Simulation summary

## MoW2Si6 (C222), (001) slab, film 19.8 angstroms in thickness
PBEsol results
mean nearest-neighbour distance: 2.514 Å
distance between the top and bottom atomic planes of the slab: 17.70 Å
minimum distance between any two atoms: 2.428 Å

## beta-Si3N4, (0001) slab, film 4.4 angstroms in thickness
PBE0@PBE results
CBM depth below vacuum: 3.72 eV
experimental value: Si3N4 (amorphous): electron affinity 2.1 eV

## Pt2Sn2S7Se (Cm), two-dimensional (2D) nanosheet, 2 layers thick
LAK results
remark: doubtful
CBM depth below vacuum: 5.00 eV

## Fe3Si (Fm-3m), (110) surface, 7.8 Å film
LDA results
remark: doubtful: it includes the strain energy of another functional's geometry
γ_surf: 2.88 J/m2

## EuCd2As2 (P-3m1), (0001) surface, 14.2 Å film
PBEsol results
remark: doubtful
density of states N(E) averaged over approximately EF ± 0.2 eV: 0.301 states/eV per atom
spin polarization P close to the Fermi level: 89.22 %

## 1T-CrTe2
rev-vdW-DF2 results
volume: 25.2 Å^3/atom

## Zn2Cd3MgO6 (P3m1), point defect Cu_Zn (site 2 of 2), with 25% copper
PBE0 results
remark: doubtful: the moment doesn't fit the electron count, so bands are partly filled on this k-mesh
calculated energy of the lowest unoccupied state relative to the highest occupied state: 0.000 eV
total spin moment ms of the cell: 1.125 μB
max. atomic spin moment ms: 0.793 μB

## ordered Ga0.5Al0.5As (Pmn2_1)
PBE results
length of lattice vector a: 4.071 Å
unit cell dimension b: 8.140 Å
unit-cell parameter c: 5.741 Å
crystal density: 4.303 g/cm3
mean nearest-neighbour distance: 2.486 Å
Al–neighbour distance averaged over the 4 closest atoms: 2.484 Å

## TiSi (Cmmm), (100) surface, 10.9 Å film
RPBE results
calculated bandgap energy: 0.00 eV
experimental value: bulk TiSi (Pnma): band gap 0 eV (metallic, no gap)

## Lu2Se3 (Immm), (010) slab, film 11.0 angstroms in thickness
PET-MAD-S 1.6 (machine-learned potential) results
γ_surf: 0.46 J/m2

## CoRuSi2 (P4/mmm), (110) slab, film 4.1 angstroms in thickness
PBEsol results
mean nearest-neighbour distance: 2.367 Å
distance between the top and bottom atomic planes of the slab: 2.021 Å
minimum distance between any two atoms: 2.331 Å

## SnMgNi2 (Fm-3m), (110) slab, film 12.9 angstroms in thickness
r²SCAN results
electron work function: 4.17 eV

## TaMoN2 (P3), In substituting for Mo (site 2 of 3), 1 in 9
r²SCAN results
substitution energy E_sub: 1.86 eV

## L10 PdNi
PBE results
density of states N(E) averaged over approximately EF ± 0.4 eV: 1.488 states/eV per atom
spin polarization P close to the Fermi level: -55.52 %
max. atomic spin moment ms: 0.775 μB

## SnHf2S6 (C2/m)
optB88-vdW results
compression modulus: 38 GPa

## InAlSc2Y2N6 (P2/m)
MACE-MPA-0 (machine-learned potential) results
volume: 12.4 Å^3/atom

## Zn2Mg2Br3Cl5 (P1)
PBE+D3(BJ) results
remark: doubtful
reciprocal of the direction-averaged inverse hole effective mass: 1.287 m_0

## MnP-type WP, (001) slab, film 9.4 angstroms in thickness
PBE results
mean nearest-neighbour distance: 2.457 Å
distance between the top and bottom atomic planes of the slab: 8.483 Å
minimum distance between any two atoms: 2.428 Å

## HfTaN2 (P-6m2), (11-20) surface, 7.5 Å film
PBEsol results
mean nearest-neighbour distance: 2.108 Å
distance between the top and bottom atomic planes of the slab: 6.032 Å
minimum distance between any two atoms: 2.008 Å

## WTe2 (Pmn21)
LDA results
density of states N(E) averaged over approximately EF ± 0.4 eV: 0.279 states/eV per atom

## NiPtFe2 (Pmmm)
PET-OMat-S (machine-learned potential) results
compression modulus: 177 GPa

## MnFeP2 (Pmn21), (010) surface, 15.5 Å film
PBE results
calculated bandgap energy: 0.00 eV

## InGa3Se4 (Cm)
LDA results
conduction-band effective mass: 0.07 m_0

## SnTiS4 (Imma), (110) slab, film 7.5 angstroms in thickness
HSE03 results
E_vac − E_VBM: 6.48 eV